DFT results

r²SCAN+rVV10 run on W2SnS5Te [Cm] finished: electron effective mass m* = 1.60 mₑ
PBEsol run on CdBAsO5 [P3_121] finished: electron effective mass m* = 0.32 mₑ
LDA run on InAsS3Se [P1] finished: electron effective mass m* = 0.89 mₑ
r2SCAN run on KAlSeS [P1] finished: electron effective mass m* = 0.31 mₑ
LDA run on HgO [P3221], +2% uniaxial strain along [11-20], other dimensions held finished: electron effective mass m* = 1.89 mₑ
PBEsol+U run on Cu2InAlO4 [P2/m], +0.5% biaxial strain in the (100) plane finished: electron effective mass m* = 0.49 mₑ
PBEsol run on cassiterite (tin dioxide), +3% biaxial strain in the (100) plane, other dimensions held (remark: doubtful: the gap is so narrow that the bands may be inverted) finished: electron effective mass m* = 0.13 mₑ [measured: unstrained SnO2 (P42/mnm): electron mass = 0.3 m_e (density-of-states)]
r2SCAN run on lead-tin yellow type I (Pb2SnO4) [Pnma] finished: electron effective mass m* = 0.57 mₑ
TM run on Ag2TeBr6 [R-3] (remark: doubtful) finished: electron effective mass m* = 0.90 mₑ
HSE06 run on K2GeBr3Cl2I [Cm] finished: electron effective mass m* = 0.54 mₑ
r2SCAN run on Li2PtCl6 [Fm-3m] finished: electron effective mass m* = 0.57 mₑ
HSE06 run on lithium trisilicate (Li2Si3O7) [Pbcm], +1.6% uniaxial strain along [100], other dimensions held finished: electron effective mass m* = 0.55 mₑ
r2SCAN run on 2H-YCuO2 [P63/mmc], +1.2% biaxial strain in the (10-10) plane finished: electron effective mass m* = 0.73 mₑ
MS0 run on C6H4Br2O2Se [Pc] (remark: doubtful) finished: electron effective mass m* = 1.22 mₑ
AM05 run on Pb3Ti2SnO9 [Cm], -4.5% uniaxial strain along [001], other dimensions held finished: electron effective mass m* = 1.25 mₑ
PBEsol run on cubic perovskite BTO, -0.8% biaxial strain in the (001) plane finished: electron effective mass m* = 0.57 mₑ [measured: unstrained BaTiO3 (P4mm): electron mass = 6.5 m_e]
HSE12s run on C7H6N4Te3 [P-1] finished: electron effective mass m* = 1.05 mₑ
PBEsol run on Na2TlNbO4 [I-42m], +2% biaxial strain in the (110) plane finished: electron effective mass m* = 0.65 mₑ
rVV10 run on C3H5AuFN [P2_1/m] finished: electron effective mass m* = 1.66 mₑ
HSE06 run on TiSeO [P3_1] finished: electron effective mass m* = 1.42 mₑ
PBEsol run on K2NiF4-type calcium orthogermanate, -0.75% biaxial strain in the (100) plane finished: electron effective mass m* = 0.44 mₑ
r2SCAN run on LiCuSe [P6_3/mmc] finished: electron effective mass m* = 0.12 mₑ
r²SCAN+D3(BJ)-ATM run on C4H10N4S2 [P-1], at 4 GPa (remark: doubtful) finished: electron effective mass m* = 2.19 mₑ
PBEsol+D3 run on Mg3Cd3S4Se2 [P3m1], +3% biaxial strain in the (0001) plane, other dimensions held finished: electron effective mass m* = 0.16 mₑ
PBEsol run on SrMg2P2O8 [R-3], on the lattice of SrMg2As2O8 finished: electron effective mass m* = 0.42 mₑ
LDA run on manganese chloride (MnCl2) [P4/nbm] finished: electron effective mass m* = 1.07 mₑ
HSE12s run on Mg3HgS3Se [Amm2] finished: electron effective mass m* = 0.21 mₑ
r2SCAN run on Ga4TiO8 [C2/m], at 2 GPa finished: electron effective mass m* = 1.14 mₑ
rVV10 run on C8H18N2Te4 [C2/m], +1.5% biaxial strain in the (100) plane finished: electron effective mass m* = 1.21 mₑ
PBEsol run on SrNiSO6 [P312], +1% biaxial strain in the (0001) plane, other dimensions held finished: electron effective mass m* = 2.61 mₑ
r2SCAN run on MgCd2WN4 [I-42m] finished: electron effective mass m* = 0.55 mₑ
r2SCAN run on CsRbAg6Te4 [C2/m], +1.6% uniaxial strain along [001] finished: electron effective mass m* = 0.71 mₑ